Simulation summary

When TaAl3 (I4/mmm) (D022 structure, in compression along [110], other stresses relaxed) is calculated with r2SCAN (remark: past the first instability in r2SCAN), the distance between the Al-Al neighbours that the load stretches most (at 26% compressive strain) is 2.781 Å, the distance between the Al-Al neighbours that the load stretches most (at 28% compressive strain) is 2.787 Å and the distance between the Al-Al neighbours that the load stretches most (at 30% compressive strain) is 2.802 Å.
We ran r2SCAN on Al3Sc (Pm-3m) (L12, [110] uniaxial compression, all other stresses zero) and found that its distance between the Al-Al neighbours that the load stretches most (at 10% compressive strain) is 2.929 Å, its distance between the Al-Al neighbours that the load stretches most (at 12% compressive strain) is 2.941 Å, its distance between the Al-Al neighbours that the load stretches most (at 14% compressive strain) is 2.960 Å and its distance between the Al-Al neighbours that the load stretches most (at 16% compressive strain) is 2.964 Å.